Calculated properties

TiIrSi<sub>2</sub> (#11), (010) surface plane, 8.0 Å thick layer / DFT-PBE / N(E) within ~0.2 eV of E<sub>F</sub> 0.648 states/eV per atom
bcc Fe (#229), (110) surface plane, 13.8 Å thick layer / DFT-PBEsol / N(E) within ~0.2 eV of E<sub>F</sub> 1.046 states/eV per atom / spin polarization P close to the Fermi level 25.40 % / maximum local spin moment 2.443 μ_B
MoFe (#67), (010) surface plane, 6.3 Å thick layer / DFT-PBEsol / N(E) within ~0.2 eV of E<sub>F</sub> 0.969 states/eV per atom / spin polarization P close to the Fermi level -15.22 % / maximum local spin moment 2.320 μ_B
Mo<sub>2</sub>CoNi (#47), (110) surface plane, 4.3 Å thick layer / DFT-PBEsol / N(E) within ~0.2 eV of E<sub>F</sub> 1.324 states/eV per atom
Li<sub>2</sub>AgSn<sub>2</sub> (#141), (001) surface plane, 9.9 Å thick layer / PBE+D3(BJ) / N(E) within ~0.2 eV of E<sub>F</sub> 0.526 states/eV per atom
ZrSeTe (#156), two-dimensional (2D) nanosheet, 1 ML / vdW-DF-C09 / N(E) within ~0.2 eV of E<sub>F</sub> 0.236 states/eV per atom
CuSn<sub>4</sub> (#68), (110) surface plane, 11.3 Å thick layer / DFT-PBEsol (remark: doubtful) / N(E) within ~0.2 eV of E<sub>F</sub> 0.459 states/eV per atom
Pt, (111) surface plane, 6.9 Å thick layer / PW91 / N(E) within ~0.2 eV of E<sub>F</sub> 2.213 states/eV per atom
heazlewoodite (Ni<sub>3</sub>S<sub>2</sub>), (0001) surface plane, 9.3 Å thick layer / DFT-PBE / N(E) within ~0.2 eV of E<sub>F</sub> 0.878 states/eV per atom
Ga (#64), (010) surface plane, 15.3 Å thick layer / r2SCAN+D3(BJ) (remark: doubtful) / N(E) within ~0.2 eV of E<sub>F</sub> 0.465 states/eV per atom
ordered Hf<sub>0.5</sub>Zr<sub>0.5</sub>Al<sub>3</sub> (#107), (100) surface plane, 6.0 Å thick layer / DFT-PBEsol / N(E) within ~0.2 eV of E<sub>F</sub> 0.677 states/eV per atom
Sb2Te3 (Immm) / PBE+D3(BJ) / N(E) within ~0.2 eV of E<sub>F</sub> 0.652 states/eV per atom
fcc Ti / DFT-PBE / N(E) within ~0.2 eV of E<sub>F</sub> 1.637 states/eV per atom / mean Fermi speed 3.567 10⁵ m/s
LaNi<sub>2</sub>Ge<sub>2</sub> (#139), (100) surface plane, 4.2 Å thick layer / DFT-PBEsol / N(E) within ~0.2 eV of E<sub>F</sub> 0.900 states/eV per atom
Ge (P63/mmc) / vdW-DF2 / N(E) within ~0.2 eV of E<sub>F</sub> 0.446 states/eV per atom / mean Fermi speed 12.10 10⁵ m/s
TiGeCSi (P3m1) / DFT-PBE / N(E) within ~0.2 eV of E<sub>F</sub> 0.133 states/eV per atom
TiAs (#194), (11-20) surface plane, 5.5 Å thick layer / DFT-PBE / N(E) within ~0.2 eV of E<sub>F</sub> 0.682 states/eV per atom
LiAuSn, slab model of the (10-10) surface, ~8 Å thick, outermost Sn replaced by Zn / DFT-PBE / N(E) within ~0.2 eV of E<sub>F</sub> 0.325 states/eV per atom
Ru, (10-10) surface plane, 11.6 Å thick layer / DFT-PBEsol / N(E) within ~0.2 eV of E<sub>F</sub> 1.115 states/eV per atom
Fe<sub>2</sub>CoMn (#123), (110) surface plane, 5.9 Å thick layer / DFT-PBEsol / N(E) within ~0.2 eV of E<sub>F</sub> 1.241 states/eV per atom / spin polarization P close to the Fermi level 8.10 % / maximum local spin moment 2.922 μ_B
hcp Mg (P63/mmc), (0001) surface, 10.3 Å film / rSCAN (remark: doubtful: the k-mesh, or the interpolation on it, may be too coarse) / N(E) within ~0.2 eV of E<sub>F</sub> 0.395 states/eV per atom
rock salt TaC (#225), (110) surface plane, 14.3 Å thick layer / DFT-PBEsol / N(E) within ~0.2 eV of E<sub>F</sub> 0.376 states/eV per atom
NiFe (#12), (001) surface plane, 12.8 Å thick layer / DFT (r2SCAN) / N(E) within ~0.2 eV of E<sub>F</sub> 0.689 states/eV per atom / spin polarization P close to the Fermi level -59.32 % / maximum local spin moment 3.109 μ_B
In2BiTe3, (10-10) film, about 8 Å thick ({211} on the underlying cubic axes) / DFT-PBEsol (remark: doubtful) / N(E) within ~0.2 eV of E<sub>F</sub> 0.463 states/eV per atom
CoPtGeSi (#4), (100) surface plane, 9.6 Å thick layer / DFT-PBEsol / N(E) within ~0.2 eV of E<sub>F</sub> 0.554 states/eV per atom
BaCoNiAs<sub>2</sub> (#119), (100) surface plane, 7.9 Å thick layer / DFT (LDA) / N(E) within ~0.2 eV of E<sub>F</sub> 0.697 states/eV per atom
2H-VS<sub>2</sub> / DFT (r2SCAN) / N(E) within ~0.2 eV of E<sub>F</sub> 0.179 states/eV per atom / spin polarization P close to the Fermi level -35.56 % / maximum local spin moment 0.971 μ_B
Ti<sub>5</sub>NbN<sub>6</sub> (#12), (100) surface plane, 4.5 Å thick layer / optB88-vdW (remark: doubtful) / N(E) within ~0.2 eV of E<sub>F</sub> 0.544 states/eV per atom
β1-Ni<sub>3</sub>Si, (111) surface plane, 4.0 Å thick layer / DFT-PBEsol / N(E) within ~0.2 eV of E<sub>F</sub> 1.120 states/eV per atom
Cr<sub>2</sub>TiS<sub>4</sub> (#12), (001) surface plane, 5.3 Å thick layer / r2SCAN+rVV10 / N(E) within ~0.2 eV of E<sub>F</sub> 0.406 states/eV per atom / spin polarization P close to the Fermi level 71.63 % / maximum local spin moment 2.675 μ_B
Zr<sub>3</sub>CN<sub>2</sub> (#71) / PW91 / N(E) within ~0.2 eV of E<sub>F</sub> 0.295 states/eV per atom
MnSnH<sub>3</sub> (#63), two-dimensional (2D) nanosheet, number of layers: 2 / DFT (LDA) (remark: doubtful) / N(E) within ~0.2 eV of E<sub>F</sub> 0.290 states/eV per atom